ZrTiTe2P, sheet by DFT-PBE (remark: doubtful: it includes the strain energy of another functional's geometry) -> E_mix (reference: Ti2Te2P and Zr2Te2P sheets of the same type) 24.44 meV atom⁻¹